## ScSnO2 (space group R-3m)
DFT-PBEsol results
resistivity at 300 K: 11 μΩ cm

## Sb4Se3 (space group Pnma)
rVV10 results
lowest optical phonon at the zone centre (negative if imaginary): 18.66 cm⁻¹

## CaLaNO (space group R3m)
DFT-PBEsol results
remark: without LO-TO splitting
highest zone-center phonon: 480 cm-1

## TiNb2Ga (space group P42/mmc), with the lattice vectors of TiNb2Sn
HSEsol results
calculated band gap: 0.0 eV